First-principles data

r2SCAN meta-GGA run on Na2InBiI6 (R3), Hf substituting for Bi, 1 in 4 finished: lattice constant a = 8.025 Å, lattice constant c = 22.29 Å, mean distance from the doped site to its 6 nearest neighbours = 2.905 Å, change in volume per atom = -1.479 %
r2SCAN meta-GGA run on wolframite-type MoMgO4 finished: lattice constant a = 4.690 Å, lattice constant b = 5.700 Å, lattice constant c = 4.885 Å
r2SCAN meta-GGA run on V9W intermetallic (No. 11) finished: lattice constant a = 7.353 Å, lattice constant b = 4.235 Å, lattice constant c = 9.025 Å, density = 7.896 g/cm³, mean distance to the nearest neighbour = 2.556 Å, β of the conventional cell = 106.0 °
r2SCAN meta-GGA run on MgGeAs2 (No. 122), substitutional Ag on the Ge site (Ag_Ge), 1-in-8 replacement finished: lattice constant a = 5.956 Å, lattice constant c = 11.20 Å, mean distance from the doped site to its 4 nearest neighbours = 2.546 Å, change in volume per atom = 0.715 %
HSE06 hybrid DFT run on KP2BiS6 (No. 4) finished: lattice constant a = 6.711 Å, lattice constant b = 7.709 Å, lattice constant c = 10.03 Å
r²SCAN+D3(BJ) run on TaHf2Se3Te3 (No. 156) finished: lattice constant a = 3.754 Å, lattice constant c = 19.61 Å
r2SCAN meta-GGA run on SiC (No. 44) finished: lattice constant a = 2.933 Å, lattice constant b = 3.101 Å, lattice constant c = 14.06 Å
r2SCAN meta-GGA run on La3NiSi3 (lanthanum nickel silicide) (No. 44) finished: lattice constant a = 4.091 Å, lattice constant b = 4.410 Å, lattice constant c = 18.27 Å, density = 5.638 g/cm³, mean distance to the nearest neighbour = 2.675 Å, shortest distance between two atoms = 2.268 Å
DFT (PBEsol) run on ordered Ba0.75Ca0.25 (No. 225) finished: lattice constant a = 9.468 Å
r2SCAN meta-GGA run on ordered Zr0.5Ti0.5TaSi4 (No. 25), substitutional Nb on the Ta site (Nb_Ta) (site 2 of 2), 1-in-8 replacement finished: lattice constant a = 3.571 Å, lattice constant b = 3.596 Å, lattice constant c = 14.14 Å, mean distance from the doped site to its 10 nearest neighbours = 2.717 Å, change in volume per atom = 0.068 %
r²SCAN+D3(BJ) run on ordered WSe1.5Te0.5 (No. 187), substitutional I on the Se site (I_Se) (site 3 of 3), 1-in-18 replacement finished: lattice constant a = 3.359 Å, lattice constant c = 26.89 Å, mean distance from the doped site to its 3 nearest neighbours = 2.814 Å, change in volume per atom = 1.063 %
r²SCAN+rVV10 run on GeSb2Te4 (No. 160), substitutional In on the Sb site (In_Sb) (site 2 of 2), 1-in-8 replacement finished: lattice constant a = 4.208 Å, lattice constant c = 42.80 Å, mean distance from the doped site to its 6 nearest neighbours = 3.036 Å, change in volume per atom = -0.886 %
r2SCAN meta-GGA run on ordered Ba0.5Ca0.5O (No. 62) finished: lattice constant a = 6.256 Å, lattice constant b = 3.713 Å, lattice constant c = 12.13 Å
r2SCAN meta-GGA run on Pd3Ag13 intermetallic (No. 38), substitutional Li on the Pd site (Li_Pd) (next to 11 Ag and 1 Pd), 1-in-6 replacement finished: lattice constant a = 8.189 Å, lattice constant b = 7.961 Å, lattice constant c = 8.216 Å, mean distance from the doped site to its 12 nearest neighbours = 2.861 Å, change in volume per atom = -0.070 %
r2SCAN meta-GGA run on CdAl7Cu4Co2Ru2 (No. 107), small pair separation finished: lattice constant a = 5.939 Å, lattice constant c = 23.57 Å, shortest distance between the two Cd atoms = 2.888 Å
HSE06 hybrid DFT run on Ag3ScAs2O8 (No. 12), substitutional S on the O site (S_O) (site 1 of 3), 1-in-16 replacement finished: lattice constant a = 9.439 Å, lattice constant b = 5.768 Å, lattice constant c = 7.287 Å, mean distance from the doped site to its nearest neighbour = 2.090 Å, change in volume per atom = 3.653 %
DFT (PBEsol) run on PrCo2Si2 (praseodymium cobalt silicide) (No. 139) finished: lattice constant a = 3.890 Å, lattice constant c = 9.682 Å
HSE06 hybrid DFT run on Na3InCl6 (sodium indium chloride) (No. 148), substitutional Te on the Cl site (Te_Cl), 1-in-18 replacement finished: lattice constant a = 7.102 Å, lattice constant c = 18.09 Å, mean distance from the doped site to its 4 nearest neighbours = 3.137 Å, change in volume per atom = 2.933 %
r2SCAN meta-GGA run on ScRhTe (F-43m) finished: lattice constant a = 6.276 Å
r2SCAN meta-GGA run on Cu15IrAl16O32 (R-3m) finished: lattice constant a = 11.38 Å, lattice constant c = 17.05 Å
r2SCAN meta-GGA run on wurtzite-stannite HgCu2GeS4 (No. 31), substitutional Cl on the S site (Cl_S) (site 3 of 3), 1-in-16 replacement finished: lattice constant a = 7.749 Å, lattice constant b = 6.600 Å, lattice constant c = 6.332 Å, mean distance from the doped site to its 4 nearest neighbours = 2.609 Å, change in volume per atom = 1.694 %
HSE06 hybrid DFT run on Cd5HgS3Se3 (Cm) finished: lattice constant a = 15.72 Å, lattice constant b = 4.262 Å, lattice constant c = 10.13 Å
r2SCAN meta-GGA run on Mn3RhN (manganese rhodium nitride) (No. 115), substitutional Co on the Rh site (Co_Rh), 1-in-8 replacement finished: lattice constant a = 3.942 Å, lattice constant c = 3.884 Å, mean distance from the doped site to its 12 nearest neighbours = 2.776 Å, change in volume per atom = -0.212 %
r2SCAN meta-GGA run on TiMoAlN (P63mc), W substituting for Mo, 1 in 8 finished: lattice constant a = 2.958 Å, lattice constant c = 13.64 Å, mean distance from the doped site to its 3 nearest neighbours = 2.107 Å, change in volume per atom = -0.099 %